Calculated properties

ordered In0.5Al0.5P [P-4m2, tetragonal], Pd_Al center
functional: r2SCAN with HSE06 band edges
remark: such peaks were too low in GaN
emission peak if radiative (electron capture at charge 0): 1.18 eV

P21/c Hf0.5Zr0.5O2 with 12.5% of the cations replaced by Y and 6.25% by W, no applied stress, one SQS realization with cell contents Hf13Zr13Y4W2O64
functional: r2SCAN+rVV10
remark: not checked against measurements
energy relative to the polar Pca21 phase: -29.7 meV per formula unit

a single Ni adatom on Co(0001) under 3% of biaxial tension
functional: transition-state theory on RPBE
remark: not checked against measurements
rate per path of hopping in the easiest direction (25 °C): 7.1e+09 s⁻¹
rate per path of hopping in the easiest direction (100 °C): 2.3e+10 s⁻¹
rate per path of hopping in the easiest direction (250 °C): 9.1e+10 s⁻¹

S monomer on Zn(0001)
functional: DFT-PBEsol
remark: not checked against measurements
adsorption energy from the free atom (negative if bound): -4.247 eV

the reaction CO2* → CO* + O* on Si-terminated Mo3Si(110) precovered with 3.0 CO per nm², 1.35 nm² cell
functional: optB88-vdW//rev-vdW-DF2
remark: the same calculation in rev-vdW-DF2 missed its lab check on clean surfaces' barriers
activation barrier from the adsorbed reactant: 0.43 eV
reverse activation barrier from the separately adsorbed products: 1.59 eV
energy of the transition state less that on the clean surface, both relative to the gas: 0.02 eV

amorphous In-Ga-Zn oxide (In:Ga:Zn = 5:1:6), Zn atom (bonded to 4 O; 3.77 Å from the defect) at an O vacancy (charge 0; the missing O was bonded to 2 In and 1 Ga; nearest metals In at 1.6 Å, Ga at 1.7 Å, In at 2.4 Å, Zn at 3.3 Å and In at 3.6 Å)
functional: DFT-r2SCAN
remark: not checked against measurements; a learned potential made the glass; it may ionize in a larger cell; with the core hole its sign may differ
initial-state Zn 1s binding-energy shift (relative to its element's mean in the defect-free film): -0.09 eV
initial-state Zn 1s binding-energy shift (relative to the same atom without the defect): -0.05 eV

missing O atom near the interface of noncrystalline SiO2 with the β-Ga2O3(-201) surface, 1.5 Å into the amorphous SiO2 from interface 1, total charge 0, reaction: among the atoms of Si-Si + H2, a step that breaks H-H and forms Ga-O, Si-H and Si-H
functional: DFT-r2SCAN
remark: one path at one site in one model; a more direct path may be much lower; may include a change elsewhere in the stack; only H's modes are counted; not checked against measurements
zero-point correction to the forward barrier (with hydrogen): 0.050 eV
zero-point correction to the forward barrier (with deuterium): 0.036 eV
zero-point correction to the reverse barrier (with hydrogen): -0.069 eV
zero-point correction to the reverse barrier (with deuterium): -0.049 eV
zero-point correction to the reaction energy (with hydrogen): 0.119 eV
zero-point correction to the reaction energy (with deuterium): 0.084 eV

(-111)-oriented monoclinic HfO2 after surface hydroxylation (2.3 × 10¹⁴ terminal and 2.3 × 10¹⁴ bridging OH groups/cm²), C atom (in C9H17N2Zr; bonded to H, 2 C and Zr; one of 5 alike) of the adsorbed product of the step O-H* + ZrCp(NMe2)3 → O-Zr(C5H5)(NMe2)2* + HNMe2, adsorption density 0.76 nm⁻²
functional: r2SCAN ΔSCF on r2SCAN+rVV10 geometries
remark: its lab check passed, but had no case like this; the product may have lower forms
core-level C 1s binding energy (from the vacuum level of the adsorbate-free surface, calibrated to one measured line): 289.62 eV

the reaction Al(CH3CH(CH2)CH3)(EtCp)* → Al(CH3CH(CH2)CH3)* + (EtCp)* on Al-terminated NiAl(100)
functional: harmonic transition-state theory on optB88-vdW//rev-vdW-DF2
remark: the same calculation in rev-vdW-DF2 missed its lab check on barriers; an adsorbate's ring lies on the surface, and has nearly left its metal; no saddle, as the path falls straight to the products
log10 of the forward rate constant in s⁻¹ (200 °C): 10.2
log10 of the forward rate constant in s⁻¹ (300 °C): 10.7
log10 of the forward rate constant in s⁻¹ (400 °C): 11.1

H-passivated Ge(100)-2×1 surface made up of H–Ge–Ge–H dimers, band of the rock of CH3 bonded to N (mixed with the N-C stretch of CH2 bonded to C and N; the higher in wavenumber of 2 such; 2 modes per cell) at the reacting site after the step Ge-H* + Hf(NEtMe)4 → Ge-Hf(NEtMe)3* + HNEtMe, in-plane cell area of 1.3 nm²
functional: rev-vdW-DF2
remark: not checked against measurements; the product may have lower forms
infrared intensity (per cell, field normal to the surface): 7.8 km/mol

β-Si3N4 [P6_3/m, hexagonal], (B_Si + Al_Si) complex, charge -1, spin 1/2, about Cs symmetry, nucleus: N with 3 Si at 1.73 to 1.75 Å, 2.84 Å from the atom with the most spin, mean of 2 alike
functional: DFT-HSE06
net p spin on the atom (in its PAW sphere): 0.046 electrons

OH-covered a-InGaZnO4 with 6.9 OH sites per nm², reaction O-H* + GaCl3 → O-GaCl2* + HCl (first ligand exchange), in-plane supercell area of 1.16 nm²
functional: r2SCAN+rVV10
remark: one patch of a glass that a learned potential made
length of the new Ga-O bond in the product: 1.86 Å

amorphous oxide with a metal composition of In:Ga:Zn = 1:3:6, O atom (bonded to 1 Ga and 2 Zn; 2.92 Å from the defect) at interstitial H (charge -1; as H on metal; nearest metals Zn at 1.6 Å, Zn at 1.7 Å, Zn at 2.8 Å, Zn at 2.8 Å and Ga at 2.9 Å)
functional: DFT-r2SCAN
remark: such values missed their lab check; a learned potential made the glass; usually not the lowest form at this charge; includes a lasting rearrangement of the glass
quadrupole coupling C_Q of ¹⁷O: 3.45 MHz
field-gradient asymmetry η: 0.34

step RhCl(PF3)2* + Al* → Rh(PF3)2* + AlCl* on Rh(211) with a preadsorbed Al coverage of 5.6 nm⁻², in-plane cell area 1.78 nm²
functional: RPBE//rev-vdW-DF2
remark: the clean surface was searched harder than the layer; the clean surface's cell may differ in width; the clean surface's value is doubtful
energy of the transition state less that on the clean surface, both relative to the gas: -0.01 eV

hydroxylated wz-ZnO(0001) (5.6 μ-OH nm⁻²), F atom (bonded to C; one of 6 alike) of intact adsorbed hexafluoroacetylacetone (enol), adsorption density 0.92 nm⁻²
functional: r2SCAN ΔSCF on r2SCAN+rVV10 geometries
remark: its lab check passed, but had no case like this; the slab has an unscreened polarization field; the slab's own field lowers the top's lines by roughly 0.2 eV against the substrate's; a bond of the surface opens
core-level F 1s binding energy (from the vacuum level of the adsorbate-free surface, calibrated to one measured line): 691.19 eV

GaN(10-10), with one NH2 on each top Ga and one H on each top N, after replacing 4.1 NH2 per nm² by Br, 0.99 nm² cell
functional: r2SCAN+rVV10
highest occupied level of the slab's upper half (relative to vacuum): -6.08 eV
lowest unoccupied level of the slab's upper half (relative to vacuum): -3.34 eV

amorphous In-Ga-Zn oxide (In:Ga:Zn = 2:3:1), O atom (bonded to 2 In and 1 Ga; 2.56 Å from the defect) at an O vacancy holding one H (charge +1; as H on metal; the missing O was bonded to 2 In, 1 Ga and 1 Zn; nearest metals Ga at 2.1 Å, In at 2.2 Å, Zn at 2.3 Å, In at 2.9 Å and Ga at 3.5 Å)
functional: LAK on r2SCAN geometries
remark: such values missed their lab check; a learned potential made the glass
quadrupole coupling C_Q of ¹⁷O: -2.83 MHz

Si on Hf's site near the interface of monoclinic HfO2(001) on amorphous SiO2, 3.9 Å into the monoclinic HfO2 from interface 1, at a site bonded to 7 O, Fermi level at the VBM of monoclinic HfO2, against Si and hcp Hf
functional: DFT-HSE06
remark: one site in one model; a hybrid's energy for a metal is a doubtful reference; not checked against measurements
formation energy (charge 0): 4.10 eV
formation energy (charge -1): 9.09 eV
formation energy (charge -2): 13.95 eV

CH2N* → CH2* + N* on Si/Ti-terminated Ti5Si3(0001)
functional: r2SCAN+rVV10//rev-vdW-DF2
remark: the same calculation in rev-vdW-DF2 missed its lab check; run without spin, with rev-vdW-DF2's change with spin added; the program warned about an electronic state
activation barrier from the adsorbed reactant: 1.07 eV

La on Ni's site in amorphous Ni50Zr50, mean over sites
functional: PBEsol on r2SCAN geometries
remark: not checked against measurements; a learned potential made the glass; only 1 site gave a value; sites were chosen for an easy hop of the host's atom
barrier to hop into a neighbouring Ni vacancy: 0.15 eV

monoclinic ZrO2 [P2_1/c, monoclinic], (Si_Zr + Nb_Zr) complex, charge 0, spin 1/2, about C1 symmetry, nucleus: Si with 4 O at 1.64 to 1.72 Å, part of the defect, 3.8 Å from the atom with the most spin
functional: r2SCAN on HSE06 geometries
net spin on the atom (in its Voronoi cell): 0.001 electrons

unsupported (100) thin film of β-phase (C2/m) Ga2O3 with a thickness of 6 cation layers, indexed on a 12.2 × 3.0 × 5.8 Å cell, 2×1 cell, bare, doped with 1 Sn for Ga and 1 N for O per 35 Å² cell, dopants in the middle layers
functional: r2SCAN+rVV10
remark: not checked against measurements
shortest distance from Sn to N: 2.05 Å
mean change in the bond vectors far from the dopants: 0.01 Å

amorphous oxide with a metal composition of In:Ga:Zn = 3:1:2, O atom (bonded to 1 In, 1 Ga and 1 Zn; 3.28 Å from the defect) at an O vacancy holding one H (charge -1; as H on metal; the missing O was bonded to 1 In, 1 Ga and 2 Zn; nearest metals Ga at 2.0 Å, Zn at 2.1 Å, Zn at 2.1 Å, In at 2.5 Å and Ga at 3.3 Å)
functional: LAK on r2SCAN geometries
remark: such values missed their lab check; a learned potential made the glass; it may ionize in a larger cell; metals trap two of the electrons, and in HSE06 such forms are almost never as stable as charge +1
quadrupole coupling C_Q of ¹⁷O: 3.12 MHz

O_i point defect near the interface of a-HfO2 on a-InGa3Zn2O8, 6.3 Å into the amorphous InGa3Zn2O8 from interface 1, bonded to 1 Ga + 1 O at charge +1, bonded to 1 Ga + 1 In + 2 Zn at charge -2
functional: TASK
remark: one site in one model; includes a wider rearrangement of the stack; the defect moves or rebonds away from this site; not converged with the cell's size; its depth differs with its charge; the same calculation in HSE06 missed its lab check
effective correlation energy U (charge 0): 1.15 eV
effective correlation energy U (charge -1): -0.90 eV

bare Cu2O(111), C atom (bonded to 3 F and C; one of 2 alike) of intact adsorbed hexafluoroacetylacetone (enol), coverage 0.81 per nm²
functional: PBEsol ΔSCF on r2SCAN+rVV10 geometries
remark: not checked against measurements; another termination may be more stable; the surface is metastable, as it has a lower form; includes a rearrangement of the slab; at best metastable, as a reacted form is lower; less sure, as electrons probably drifted into a level that the hole pulls down
core-level C 1s binding-energy shift (relative to C bonded to 3 F and C in gaseous Hhfac, a mean over 2 such atoms): -2.08 eV

reaction CH2C(CH2)NC* → CH2CCH2* + CN* on Ni-terminated δ-Ni2Si(100) (axes b < a < c) precovered with 8.6 SiCl per nm², in-plane cell area 1.05 nm²
functional: harmonic transition-state theory on r2SCAN+rVV10//rev-vdW-DF2
remark: the same calculation in rev-vdW-DF2 missed its lab check on clean surfaces' barriers; the layer has a lower arrangement that the search missed; the layer rearranges into a higher form than its reference, and a lower one may exist
log10 of the forward rate constant in s⁻¹ (200 °C): -5.9
log10 of the forward rate constant in s⁻¹ (300 °C): -2.9
log10 of the forward rate constant in s⁻¹ (400 °C): -0.8

wurtzite AlN [P6_3mc, hexagonal], (Ge_Al + C_N) complex, charge +1, spin 1/2, about Cs symmetry, nucleus: N with 4 Al at 1.89 to 1.91 Å, 3.02 Å from the atom with the most spin, mean of 2 alike
functional: r2SCAN on HSE06 geometries
remark: in a test radical the isotropic part was over 25% off the all-electron value
isotropic ¹⁴N hyperfine coupling a: 5.98 MHz
axial ¹⁴N hyperfine coupling b (A∥ = a + 2b): 3.14 MHz

α-cristobalite SiO2(101) with a single-silanol density of 4.9 nm⁻², band of the Hf-O stretch of O bonded to Hf and Ta (one mode per cell) at the reacting site after the step Ta-O-H* + HfCl4 → Ta-O-HfCl3* + HCl (earlier: TaCl5 binds at O-H and loses Cl as HCl, then H2O replaces the grafted group's Cl with OH, releasing HCl (four times)), in-plane cell area of 1.6 nm²
functional: DFT-PBEsol
remark: the product may have lower forms
mean length of the stretching bonds: 1.991 Å

P-4m2 InAlP2 with 6.8×10²⁰ Zn atoms/cm³ occupying 6.25% of the In positions, ordered alloy supercell, periodic charge-neutral doping, pristine r2SCAN lattice constants, SOC not included
functional: HSE06 on r2SCAN geometries
remark: not checked against measurements
shift of the valence band edge on doping (aligned at the host's cores): 0.106 eV
spectral weight kept by the valence band edge: 98 %
share of the valence band edge on Zn: 1.8 %
shift of the conduction band edge on doping (aligned at the host's cores): 0.067 eV
spectral weight kept by the conduction band edge: 100 %
share of the conduction band edge on Zn: 1.1 %

rhombohedral Bi2Se3, Mo_i center, growth conditions chosen to minimise the dopant's formation energy, Mo chemical potential -0.8 eV referenced to the element
functional: r2SCAN+rVV10 with HSE06 band edges
remark: a lower state may be missing; an unsure finite-size correction; not checked against measurements
formation energy with Fermi level at valence band top (charge +6): 0.47 eV

SiI3N(C(CH3)(NCH3))(CH3)* → Me-amd* + SiI3* on the Co/Si-terminated CoSi2(110) surface, Me-amd: N,N'-dimethylacetamidinate
functional: harmonic transition-state theory on RPBE//rev-vdW-DF2
remark: the saddle is mainly another motion than the bond's breaking; further bonds break past the saddle
log10 of the backward rate constant in s⁻¹ (300 °C, per site at unit coverages): -9.9
log10 of the reaction probability per collision from the gas (300 °C): -20.0

elementary step SiH3CH3* → SiH2CH3* + H* on the F-precovered (7.6 per nm²) Si-terminated PtSi(011) surface, axes b < a < c, in-plane cell area 1.58 nm²
functional: harmonic transition-state theory on optB88-vdW//rev-vdW-DF2
remark: the same calculation in rev-vdW-DF2 missed its lab check on clean surfaces' barriers; the surface itself rearranges; the layer rearranges into a lower form than its reference; an adsorbed state may be short-lived; the layer has a lower arrangement that the search missed; the saddle has no imaginary mode on a rigid slab; counts from the reactant's rearranged layer; the top may be too high, as its layer is in a higher form than the reactant's; may include a further rebuilding of the surface
log10 of the backward rate constant in s⁻¹ (300 °C, per site at unit coverages): 6.5